Calculated properties

cubic barium titanate [Pm-3m]; GGA-PBEsol (remark: doubtful); hole eff. mass (directional harmonic avg.) 1.128 m₀